Simulation summary

Task: estimate the r2SCAN ΔSCF result for a H_i-O_i pair in zinc-blende GeSi in F-43m, no. 216 (an ordered alloy, charge -1, atom: Si with 1 H at 1.59 Å, 1 O at 1.64 Å and 3 Ge at 2.36 to 2.58 Å, 1.6 Å from the defect) (remark: such values missed their lab check; one k-point can split like atoms by about 0.3 eV; the frozen core may make Si's shifts 10 to 20% too large; it gave Si-H's shift the wrong sign).
Answer: E_B(Si 2p) − E_B(Si 2p, perfect crystal) -0.18 eV